Formula, Symmetry, System, measured, Functional, Remark, Result
CdS, P6_3mc, -, "CdS (wurtzite, P63mc): electron mass 0.21 m_e (300 K)", DFT-r2SCAN, -, electron effective mass 0.14 m_e
Sc2IrCu, Fm-3m, -, -, vdW-DF3-opt1, -, elastic constant C44 63.85 GPa; Poisson's ratio (Hill average) 0.343; longitudinal speed of sound in a polycrystal 4.812 km/s; transverse speed of sound in a polycrystal 2.350 km/s; elastic Debye temperature 309.6 K
RbIn2TiCl6, R3, -0.75% biaxial strain in the (0001) plane, -, DFT-HSE06, "doubtful: the run may have ended in a false, metastable or unconverged electronic or spin state", largest spin moment on one atom 0.941 μB
BeSe2, Pnnm, -, -, DFT-PBEsol, -, volume 17 Å³/atom